DFT results

Task: estimate the PET-OMAD-S (machine-learned potential) result for Pd [Fm-3m] (-3% biaxial strain in the (110) plane).
Answer: E_strained − E_unstrained 19.27 meV per atom and mean in-plane normal stress in the tension-positive convention -7.172 GPa

Task: estimate the MACE-MPA-0 (machine-learned potential) result for B4CoFe3 [Imm2] (+1% uniaxial strain along [100]).
Answer: E_strained − E_unstrained 0.586 meV per atom and uniaxial stress σ (positive in tension) 2.432 GPa

Task: estimate the GGA-PBEsol result for GeO6Si2 [C2] (-1% biaxial strain in the (001) plane).
Answer: E_strained − E_unstrained 0.925 meV per atom and mean in-plane normal stress in the tension-positive convention -0.770 GPa

Task: estimate the SevenNet-0 (machine-learned potential) result for RuCo3Si4 [R3] (+1% uniaxial strain along [1-100]).
Answer: E_strained − E_unstrained 0.673 meV per atom and uniaxial stress σ (positive in tension) 1.860 GPa

Task: estimate the PET-OMat-S (machine-learned potential) result for SrZrPd4Ga4 [P4mm] (-4.5% biaxial strain in the (001) plane).
Answer: E_strained − E_unstrained 7.647 meV per atom and mean in-plane normal stress in the tension-positive convention -1.618 GPa

Task: estimate the PET-OMat-S (machine-learned potential) result for ordered Zr0.5Ti0.5N [P4/mmm] (+1% uniaxial strain along [001]).
Answer: E_strained − E_unstrained 1.486 meV per atom and uniaxial stress σ (positive in tension) 4.202 GPa

Task: estimate the RPBE+D3 result for cubic perovskite AlLaO3 (+2% biaxial strain in the (111) plane).
Answer: E_strained − E_unstrained 10.86 meV per atom and mean in-plane normal stress in the tension-positive convention 7.903 GPa

Q: What does PET-MAD-S 1.6 (machine-learned potential) give for ordered Zr0.25Ti0.75O2 [P-4m2] (-3% uniaxial strain along [001])?
A: The E_strained − E_unstrained is 4.353 meV per atom and the uniaxial stress σ (positive in tension) is -3.919 GPa.